First-principles data

Compound; System; Functional; Remark; Closest Ge-Rh separation at the solute atom [Å]; Bader charge of the germanium solute [e]; Local magnetic moment of the Ge solute from Hirshfeld analysis [Bohr magnetons]; Ge solute Voronoi volume [Å^3]
Ge at the coincidence interface of Rh(111) with Ti-terminated TiN(111); most stable site, one solute atom per 1.00 nm², matched at 16:13 surface cells, rotated by 13.9°, TiN strained by -0.4% and -0.4%; DFT-r2SCAN; an idealized interface, with no sites tried inside the TiN; 2.65; 0.40; 0.00; 14.0